Simulation summary

At the HISS level, a Si vacancy near the interface of SiO2 on Si(001) (model 3) (4.8 Å into the Si from interface 2, at a site bonded to 4 Si) (remark: one site in one model; one charge is only metastable; a nearby site is lower; a lower state of another sort isn't counted; not converged with the cell's size; the same calculation in HSE06 missed its lab check) shows an E(+2/+1) − E_V, with E_V of Si of -0.14 eV.
According to HSE06 hybrid DFT, V_N near the Si3N4/Si(111) interface (4.2 Å deep in the a-Si3N4 layer measured from interface 2, bonded to 3 Si) (remark: one site in one model; includes a wider rearrangement of the stack; not converged with the cell's size; this method missed its lab check) has an E(+1/0) − E_V, with E_V of Si of 0.75 eV, a CTL (+1/0) depth below the Si CBM of 0.38 eV, a thermodynamic transition level ε(+1/0) relative to the valence band maximum of amorphous Si3N4 of 2.08 eV and an E_C − E_t (+1/0, a-Si3N4) of 2.36 eV.